Within RPBE on r²SCAN+rVV10 geometries, a shorted capacitor of polar (Pca21) Hf0.5Zr0.5O2 (001) between Mo(110) electrodes (8 cation planes thick, ordered alloy, bcc Mo strained to fit the film, abrupt single-domain model, polarization counted from cubic fluorite, with 1/2 O removed and 1/2 F added for each outermost cation at its top interface, polarized toward the top interface) (remark: not checked against measurements; includes any change in the interface's reconstruction) is found to have an energy change from the stoichiometric interface (relative to O2 and F2 at 0 K, uncorrected) of 0.15 eV per O replaced.